Simulation summary

silver subfluoride (Ag2F) (space group No. 164), structure optimized with r2SCAN; PBEsol; ⟨vF⟩ 10.2 ×10⁵ m/s
monoclinic HfO2 (space group P21/c), Ni on Hf's site, charge -1, spin 1/2, about C1 symmetry; r²SCAN on HSE06 geometries (remark: the ground state is unsure); N↑ − N↓ summed over all Hf atoms 0.02 electrons; N↑ − N↓ summed over all Ni atoms 0.95 electrons; N↑ − N↓ summed over all O atoms 0.03 electrons
α-quartz silicon(IV) oxide (space group No. 154), defect pair of an O self-interstitial and an O self-interstitial (O_i–O_i), charge state -2, C1 symmetry; PBEsol at r²SCAN's lattice (remark: further local modes may be missing); O-O bond distance at the defect site 1.467 Å
lone copper adatom on a pseudomorphic Ru monolayer film on Ir(111); RPBE (remark: the same calculation in r2SCAN+rVV10 missed its lab check on metal adatoms; the added element's arrangement is assumed); Ead, free-atom reference (negative for exothermic adsorption) -2.888 eV